Computed values

Ir2Si3 (P63/mmc) by r2SCAN -> bulk modulus 210 GPa